{"compound": "Ca2TeO5", "space_group": "C2/c", "system": "hole carriers", "method": "HSE06+SOC", "Seebeck coefficient (1e+18 cm⁻³ doping, 900 K) [μV K⁻¹]": 757, "Seebeck coefficient (1e+19 cm⁻³ doping, 900 K) [μV K⁻¹]": 559, "Seebeck coefficient (1e+20 cm⁻³ doping, 900 K) [μV K⁻¹]": 362, "Seebeck coefficient (1e+21 cm⁻³ doping, 900 K) [μV K⁻¹]": 177}